DFT results

According to r²SCAN (on a learned potential's structures, which DFT didn't relax again where its forces were small, with any size correction from that potential's own relaxations), Sc6WO12 (space group R-3) (ion: O, by: vacancy, directions: 1) (remark: here with no correction for the supercell's size) has a migration barrier for O by vacancies along the easiest path of 1.14 eV.
According to r²SCAN+U (on a learned potential's structures, which DFT didn't relax again where its forces were small, with any size correction from that potential's own relaxations), Fe₄B₆O₁₃ (space group I4̄2m) (ion: O, by: vacancy, directions: 1) (remark: here with no correction for the supercell's size) has a migration barrier for O by vacancies along the easiest path of 0.58 eV.
According to r²SCAN (on a learned potential's structures, which DFT didn't relax again where its forces were small, with any size correction from that potential's own relaxations), Bi₂O₃ (space group Pa3̄) (ion: O, by: vacancy, directions: 1) has a migration barrier for O by vacancies along the easiest path of 0.44 eV.
At the r²SCAN (on a learned potential's structures, which DFT didn't relax again where its forces were small, with any size correction from that potential's own relaxations) level, CaSi2B2O8 (space group Pnma) (ion: O, by: vacancy, directions: 1) shows a migration barrier for O by vacancies along the easiest path of 2.37 eV.
At the r²SCAN+U (on a learned potential's structures, which DFT didn't relax again where its forces were small, with any size correction from that potential's own relaxations) level, Mg5NiO6 (space group Amm2) (ion: O, by: vacancy, directions: 1) (remark: here with no correction for the supercell's size) shows a migration barrier for O by vacancies along the easiest path of 1.81 eV.
According to r²SCAN+U (on a learned potential's structures, which DFT didn't relax again where its forces were small, with any size correction from that potential's own relaxations), ilmenite NiTiO3 (space group R-3) (ion: O, by: vacancy, directions: 1) has a migration barrier for O by vacancies along the easiest path of 1.00 eV.
At the r²SCAN (on a learned potential's structures, which DFT didn't relax again where its forces were small, with any size correction from that potential's own relaxations) level, SrLaSnSbO₇ (space group Imma) (ion: O, by: vacancy, directions: 1) (remark: here with no correction for the supercell's size) shows a migration barrier for O by vacancies along the easiest path of 1.66 eV.
At the r²SCAN (on a learned potential's structures, which DFT didn't relax again where its forces were small, with any size correction from that potential's own relaxations) level, Ba2TcO5 (space group Pnma) (ion: O, by: vacancy, directions: 1) shows a migration barrier for O by vacancies along the easiest path of 0.33 eV.